| Formula | Symmetry | Theory | Formation energy per atom [eV/atom] |
|---|---|---|---|
| tetragonal strontium aluminum niobium oxide Sr$_{2}$AlNbO$_{6}$ | P4/mmm | PBE | -2.97 |